LiNbO3-type magnesium metasilicate | GW (G0W0@PBEsol) | theoretical electronic band gap 7.7 eV; vs measured: MgSiO3 (enstatite, Pbca): band gap 8.8 eV (300 K, normal-incidence specular reflectance)
bismuth scandium oxide in P4mm, no. 99 | GGA-PBE | mass per unit volume 6.710 g/cm³ | average nearest-neighbour interatomic distance 2.074 angstrom | cell parameter a 3.849 angstrom | lattice parameter c 5.045 angstrom | min. NN distance for Bi 2.336 angstrom
Al2AsP in P3m1, no. 156 | HSE06@PBE | theoretical electronic band gap 2.4 eV
TiReS3Se in P3m1 | r²SCAN+rVV10 | density of states within about 0.2 eV of the Fermi energy 0.611 states/eV per atom
GeHf2O6 in C2 | GGA-PBE (remark: doubtful) | orientationally averaged effective hole mass (harmonic average) 3.270 mₑ
Na4CuPdF8 in P-1, no. 2, -0.8% (100) biaxial strain | r²SCAN | average volume per atom 12 Å^3/atom
BiAsSe2Te, atomically thin sheet | PW91 | average electron effective mass 0.09 mₑ
HgZn2S2Se in Imm2 | HSE06@PBE | theoretical electronic band gap 1.5 eV
GaBiO4 in P3_121, no. 152 | RPBE+D3 (remark: doubtful) | orientationally averaged effective hole mass (harmonic average) 5.817 mₑ
GaInO3 in R32, no. 155 | PBEsol0 | theoretical electronic band gap 3.9 eV; vs measured: GaInO3 (β-Ga2O3 type, C2/m): band gap 3.3 eV (approximate)
Al5PAs4 in I-4m2, no. 119, keeping the Ga5PAs4 lattice | LAK | orientationally averaged effective hole mass (harmonic average) 0.300 mₑ
wurtzite gallium mononitride, uniaxial strain ∥ [1-100]: +2% | GGA-PBEsol | frequency of the lowest Γ-point optical mode (negative values denote imaginary frequencies) 137.3 1/cm